DFT results

Crystal & Symmetry & Method & Remark & Energy of formation [eV/atom] \\
\hline
monoclinic Ni₃PdSiGe₃ & Pm & r2SCAN meta-GGA & doubtful: it includes the strain energy of another functional's geometry & -0.3 \\
RuPdSi2 & P21 & DFT (PBEsol) & - & -0.6 \\
monoclinic ordered CrAs₀.₅P₃.₅ & Cc & DFT (PBE) & - & -0.2 \\
orthorhombic Sn₂CuAu & Pmma & PBE+rVV10L & doubtful: it includes the strain energy of another functional's geometry & -0.1 \\